Calculations on Ga5P3Sb2 in Imm2 with HSE06 yield an a of 4.051 Å, a unit-cell edge length b of 20.34 Å, a cell parameter along the c axis of 5.700 Å, a theoretical density of 4.845 g/cm³, an average nearest-neighbor distance of 2.415 Å and a min. internuclear distance of 2.359 Å. Calculations on Ag substituting for Au in purple plague (AuAl2) in Fm-3m (1 in 8) with r2SCAN yield an a of 6.011 Å, an average distance from the dopant site to its 8 nearest neighbors of 2.614 Å and a change in average atomic volume of 0.249 %. With r2SCAN, we obtain for tetragonal Fr4OCl2 in I4/mmm an a of 5.878 Å and a cell parameter along the c axis of 17.82 Å. Calculations on Cd_{Ge} in Cr3Si-type V3Ge (1 in 8) with r2SCAN yield an a of 4.760 Å, an average distance from the dopant site to its 12 nearest neighbors of 2.748 Å and a change in average atomic volume of 1.508 %. With r2SCAN, we obtain for Au_{Hg} in orthorhombic ordered Hg0.25Zn0.75O in Pmn21 (1 in 4) an a of 6.621 Å, a unit-cell edge length b of 5.773 Å, a cell parameter along the c axis of 5.433 Å, an average distance from the dopant site to its 4 nearest neighbors of 2.295 Å and a change in average atomic volume of -0.562 %. With r2SCAN, we obtain for Ir substituting for Bi in Ba2AlBiO6 in Fm-3m (1 in 4) an a of 8.103 Å, an average distance from the dopant site to its 6 nearest neighbors of 1.989 Å and a change in average atomic volume of -1.048 %. With r2SCAN, we obtain for Ba3Ca in P4/mmm an a of 5.020 Å and a cell parameter along the c axis of 9.462 Å. Calculations on a sheet of B2S2O9 with PBEsol yield an a of 4.206 Å, a unit-cell edge length b of 7.788 Å and a geometric thickness (center to center of the outermost atoms) of 7.196 Å. Calculations on a (001) slab of Cu3Sn (about 10 Å thick) with PBEsol yield an a of 4.256 Å, a unit-cell edge length b of 5.437 Å, an average nearest-neighbor distance of 2.562 Å and a geometric thickness (center to center of the outermost atoms) of 8.104 Å. With r2SCAN, we obtain for As substituting for Se in MgAg2SnSe4 in I-42m (12.5% As) an a of 5.887 Å, a cell parameter along the c axis of 12.58 Å, an average distance from the dopant site to its 4 nearest neighbors of 2.558 Å and a change in average atomic volume of -0.692 %. Calculations on P_{Se} (site 2 of 3) in monoclinic Mg2Pb5S4Se3 in Cm (1 in 9) with r2SCAN yield an a of 7.098 Å, a unit-cell edge length b of 4.098 Å, a cell parameter along the c axis of 24.27 Å, an average distance from the dopant site to its 6 nearest neighbors of 2.810 Å and a change in average atomic volume of -0.649 %. With r2SCAN, we obtain for C_{P} (next to 1 Ga and 3 In) in orthorhombic InGa2P3 in Pmn21 (1 in 12) an a of 3.908 Å, a unit-cell edge length b of 11.78 Å, a cell parameter along the c axis of 5.517 Å, an average distance from the dopant site to its 4 nearest neighbors of 2.145 Å and a change in average atomic volume of -3.662 %.